Computed values

| crystal | space group | system | functional | N-Ge bond distance at the defect site [Å] |
|---|---|---|---|---|
| wurtzite AlN | P63mc | Ge on Al's site next to interstitial N, charge -2, Cs symmetry | PBEsol at r2SCAN's lattice | 1.778 |